Calculated properties

Task: estimate the HSE06 result for C on the O site (C_{O}) in a-O0.6667Zr0.3333 (mean value for the sites sampled) (remark: this method failed its lab check; a learned potential made the glass).
Answer: (+2/+1) defect level above the top of the valence band 3.09 eV, (+2/+1) defect level below the bottom of the conduction band 2.12 eV, (+1/0) defect level above the top of the valence band 3.18 eV, (+1/0) defect level below the bottom of the conduction band 2.02 eV, (−1/−2) defect level above the top of the valence band 2.97 eV and (−1/−2) defect level below the bottom of the conduction band 2.24 eV